First-principles data

| Compound | Space group | Method | Electronic density of states near the Fermi level (within about 0.4 eV) [states/eV per atom] | Energy relative to the P-6 ordering [meV atom⁻¹] |
|---|---|---|---|---|
| Ti3Cu4SiGe | P-62c, hexagonal | r2SCAN meta-GGA | 0.487 | 1.143 |